Computed values

When SrSiO3 (Pna21) is calculated with GGA-PBEsol, the GH is 22.61 GPa, the VRH-averaged elastic modulus E is 60.29 GPa, the isotropic Poisson ratio (VRH) is 0.334, the longitudinal wave speed cL in a polycrystal is 5.310 km s⁻¹ and the speed of sound (shear waves, polycrystal) is 2.654 km s⁻¹.